Computed values

compound & system & functional & remark & shortest bond length Si-C [Å] & longest bond length Si-C [Å] & bond length Si-Se [Å] & height above the adsorbate-free surface's top heavy atom [Å] \\
\hline
hydroxylated α-cristobalite SiO2(101) (single silanols, 4.9 OH/nm²) & Si atom (in C3H9ClSbSeSi; bonded to 3 C and Se) of the adsorbed product of the step O-SbCl2* + Se(SiMe3)2 → O-SbCl(Se(SiMe3))* + SiMe3Cl (earlier: SbCl3 binds at O-H and loses Cl as HCl), coverage 0.61 × 10¹⁴ cm⁻² & r2SCAN+rVV10 & the product may have lower forms & 1.86 & 1.87 & 2.33 & 2.4 \\